Simulation summary

Compound  Symmetry  Case  Method  Remark  Result
gas-phase reaction Li(OtBu) → Li(OH) + Me2C=CH2  -  -  PBE0-D3(BJ)  not checked against measurements  single-step enthalpy barrier at 298 K 235.8 kJ/mol; single-step entropy of the transition state relative to the reactants at 298 K and 1 bar 11 J/(mol K)
tetragonal ordered Ge₀.₂₅Si₀.₇₅  P4̄m2  Ni_Si, ordered alloy, 1c site with 4 Si nearest neighbors at an average distance of 2.36 Å  r2SCAN with HSE06 band edges  this method missed its lab check on levels  zero-phonon line for hole capture in charge state -1 0.52 eV
AlI adsorbed on Mo(110)  -  -  detailed balance with unit sticking on optB88-vdW//rev-vdW-DF2  the same calculation in rev-vdW-DF2 missed its lab check on binding energies  log10(k_des/s⁻¹) at 200 °C -16.0; log10(k_des/s⁻¹) at 300 °C -10.4; log10(k_des/s⁻¹) at 400 °C -6.5
otherwise H-saturated Si(110) surface  -  band of the antisymmetric Si-H stretch of SiH2 bonded to Cl and Ge (one mode per cell) at the reacting site after the step SiH2Cl2(g) → SiH2Cl* + Cl* (at two bonded surface atoms (bare Ge and bare Ge)), simulation cell of 1.3 nm²  DFT-PBEsol  not checked against measurements; the product may have lower forms  IR band intensity per simulation cell (electric field along the surface normal) 0.3 km/mol